* amorphous 3:1:2 indium-gallium-zinc oxide, Zn atom (bonded to 4 O; 3.31 Å from the defect) at interstitial H (charge -1; as a hydroxyl; nearest metals Ga at 2.4 Å, In at 2.6 Å, In at 2.7 Å, Zn at 3.3 Å and In at 3.6 Å): LAK on r2SCAN geometries (remark: such values missed their lab check; a learned potential made the glass; it may ionize in a larger cell; metals trap two of the electrons, and in HSE06 such forms are almost never as stable as charge +1) ⁶⁷Zn quadrupolar coupling constant C_Q -29.8 MHz
* a free-standing (001) film of 6 cation layers cut from polar orthorhombic (Pca21) HfO2, polar axis c, with 1 × (O replaced by N on the positive face and O replaced by F on the negative face) per 26 Å² cell: LDA on r2SCAN+rVV10 geometries (remark: not checked against measurements; rough, as the bare film leaves this phase) energy change from the bare film (per pair of charges put on the faces, taking up HF and NH3 and giving off H2O, negative if favorable) 2.147 eV